Bi3InS6 (R3m)
functional: HSE06+D3(BJ)
electron effective mass m*: 0.23 mₑ

Pd5Hg (#65)
functional: PET-OMat-S (machine-learned potential)
Voigt–Reuss–Hill shear modulus: 35.21 GPa
Hill Young's modulus EH: 97.76 GPa
Hill-averaged Poisson ratio: 0.388
vL (polycrystal): 3.920 km/s
S-wave velocity of the polycrystalline material: 1.676 km/s
Debye temperature from elastic wave velocities: 223.0 K

CoCu2In (#123)
functional: MACE-MPA-0 (machine-learned potential)
lowest Γ-point phonon frequency excluding acoustic modes (imaginary reported as negative): 102.2 1/cm

HfTiWSi6 (P2)
functional: AM05
average volume per atom: 14 Å³ per atom

Rb2TlAsO4 (#44)
functional: r²SCAN+D3(BJ)-ATM
average volume per atom: 20 Å³ per atom

TaW2C2 (#71)
functional: r2SCAN
remark: without LO-TO splitting
highest-frequency Γ mode without LO–TO splitting: 704 1/cm

Y2ScInN4 (P4/mmm), +3% biaxial strain in the (001) plane, other dimensions held
functional: MACE-MPA-0 (machine-learned potential)
remark: without LO-TO splitting
highest-frequency Γ mode without LO–TO splitting: 460 1/cm

MgLa2HfO6 (#148)
functional: SOGGA11
directionally averaged hole effective mass (harmonic mean): 1.171 mₑ

Cu2HgZrSe2Te2 (#42), biaxially strained by +2% in the (100) plane
functional: r2SCAN
maximum distance from Se to its first-shell neighbors: 2.774 Å
strain perpendicular to the (100) plane: -2.065 %

D022 VPt3 (#139), biaxially strained by +1% in the (100) plane
functional: r2SCAN
remark: without LO-TO splitting
highest-frequency Γ mode without LO–TO splitting: 187 1/cm

MoW2N6 (#21)
functional: r2SCAN
highest Γ-point phonon frequency of the simulation cell: 1189 1/cm
ΔE_mix vs. P6422 WN2 and P6422 MoN2: 2.893 meV/atom

V2FeW (P4/mmm)
functional: PET-OMat-S (machine-learned potential)
average volume per atom: 13 Å³ per atom

Co2Fe3 (C2/m)
functional: PET-OMat-S (machine-learned potential)
remark: without LO-TO splitting
highest-frequency Γ mode without LO–TO splitting: 286 1/cm

Al2Se2ClBr (#8), lattice fixed to that of Al2Te2ClBr
functional: PBEsol+D3(BJ)-ATM
remark: without LO-TO splitting
highest-frequency Γ mode without LO–TO splitting: 532 1/cm

ZrHfNbN3 (#156)
functional: MACE-MPA-0 (machine-learned potential)
average volume per atom: 12 Å³ per atom

Cu2CrGaO4 (#12)
functional: PBEsol
remark: doubtful
directionally averaged hole effective mass (harmonic mean): 4.955 mₑ